Simulation summary

r2SCAN predicts that a V_O filled by two H in amorphous In-Ga-Zn-O, In:Ga:Zn = 1:3:6 (remark: a learned potential made the glass; not checked against measurements; the RPA puts such levels lower in energy) has a site-to-site standard deviation of the +2/0 thermodynamic transition level of 0.16 eV and a standard deviation of the (+2/0) charge transition level over sites, after any downhill hop in each charge state of 0.12 eV. r2SCAN predicts that interstitial O in amorphous In-Ga-Zn oxide (In:Ga:Zn = 5:1:3) (remark: a learned potential made the glass; not checked against measurements, and a related check on crystals missed) has a site-to-site standard deviation of the 0/-2 thermodynamic transition level of 0.11 eV and a standard deviation of ε(0/-2) − E_VBM across sites of 0.15 eV.